BiPtSe [P2_13, #198]
functional: DFT-r2SCAN
bulk resistivity at room temperature: 46.0 μΩ-cm